At the r²SCAN level, fcc Cu Σ3(112)[1-10] symmetrical tilt grain boundary with Pd solute (1 solute atom per 0.63 nm²) (remark: not checked against measurements) shows a FS segregation energy with the solute in its most stable site on either fracture surface, substitutional site in bulk Cu as zero (negative = bound) of -0.14 eV.